Compound  Space group  Case  Theory  Remark  Surface energy γ [J/m^2]
BaPt2Cu  R-3m  (10-14) surface  r2SCAN  -  0.9
CuScSi2As4  I-4, no. 82  (103) surface  r2SCAN  may be polar  0.8